| Compound | Symmetry | System | Theory | Remark | Result |
|---|---|---|---|---|---|
| melt-quenched W2B film of about 10 Å thickness between two fcc Cu(111) crystals | - | the lowest in energy of 3 small samples, listed from the bottom up, close-packed rows parallel, the two leads aligned | r2SCAN meta-GGA | a learned potential made the glass; the film has reacted with the leads | average net charge of the interlayer's tungsten atoms from Bader partitioning 0.49 e; average net charge of the interlayer's boron atoms from Bader partitioning -0.92 e |
| wurtzite AlN alloyed with Zn and Ta at 4.17% and 2.08% of the cation sites, respectively | - | stress-free, one quasi-random Al45Zn2TaN48 cell, lowest unconstrained path found for polarization reversal in 48 formula units | DFT-LDA | not checked against measurements | ferroelectric switching barrier 91.3 meV per formula unit |
| SiC | P63mc, No. 186 | (0001) cleavage through a layer of interstitial H, 4H polytype, 24.4 H per nm² or 2 per primitive cell of the plane, neutral cell, cut between atomic planes 1.89 Å apart, with Si outermost on one side and C on the other | r2SCAN+rVV10 on r2SCAN geometries | not checked against measurements; may depend on the slab's thickness; the guests by themselves already part the crystal | change in the work of rigid separation from the pure host value, per hydrogen atom -1.97 eV |
| single V adatom on freestanding graphene with a divacancy passivated by 4 H atoms, one per edge atom | - | - | HSE06+rVV10 on r2SCAN+rVV10 geometries | not checked against measurements; assumes that the spin changes freely; leaving the opening costs more | through-plane migration barrier across the sheet from the landing site 0.74 eV |